Computed values

hydroxylated monoclinic HfO2(-111), with 2.3 terminal OH and 2.3 bridging OH per nm², Si atom (in Cl5Si2; bonded to 2 Cl and Si, and to 2 O of the surface) of the adsorbed product of the step O-H* + Si2Cl6 → O-Si(SiCl3)Cl2* + HCl (SiCl3 = trichlorosilyl), coverage 0.76 per nm² | r2SCAN ΔSCF on r2SCAN+rVV10 geometries (remark: its lab check passed, but had no case like this; the product may have lower forms) | core-level Si 2p3/2 binding energy (from the vacuum level of the adsorbate-free surface, calibrated to one measured line): 106.85 eV